Calculated properties

cleavage of the Ge–Ge bond in GeHF<sub>2</sub>-GeH<sub>3</sub> (Ge cluster model) by HF in aqueous solution, 3 further explicit waters, etchant at 1 mol/L, associative path; ωB97M-V/C-PCM//B3LYP-D4 (remark: this method missed its lab check; the vibrations don't confirm a saddle; ωB97M-V's barriers for Ge and SiGe are far above those from measured etch rates); overall free-energy barrier ΔG‡ (25 °C, largest climb from the reactants or any earlier minimum): 168.4 kJ/mol; common logarithm of the transition-state theory (TST) rate per bond per second in 1 molar etchant at 25 °C: -16.7
the aqueous cleavage of the Si-O bond of Si(CH3)3-OSiH3 (a cluster model of a low-k organosilicate) by NH2O⁻, 3 further explicit waters, etchant at 1 mol/L, associative path; LC-ωPBE-D3(BJ)/SMD//B3LYP-D4 (remark: this method missed its lab check); overall free-energy barrier ΔG‡ (25 °C, largest climb from the reactants or any earlier minimum): 64.2 kJ/mol; common logarithm of the transition-state theory (TST) rate per bond per second in 1 molar etchant at 25 °C: 1.5